First-principles data

Na8Si7O18 [R-3m] was studied in DFT-r2SCAN, where its ab-plane hole mass equals 6.8 m_0 and its hole effective mass along the c axis equals 10 m_0. Within DFT-r2SCAN, triclinic CsAgBiF6 [P1] is found to have a hole effective mass along a direction 9° from [011] of 16 m_0.